At the RPBE on r2SCAN geometries level, vacancy-mediated migration of Mn in cubic Mo₃Si (molybdenum silicide) (space group Pm-3n, #223) (substituting for Mo, as a complex with a vacant Mo site) (remark: the same calculation in r2SCAN missed its lab check; an upper bound) shows an activation energy of diffusion at a fixed vacancy concentration of 2.21 eV.

At the r2SCAN+rVV10 level, rs-GaN with 8.33 cation% Cr (no applied stress, one SQS realization with cell contents Ga₄₄Cr₄N₄₈) (remark: not checked against measurements; an electronic state is unsure) shows a lattice constant a of 4.207 Å.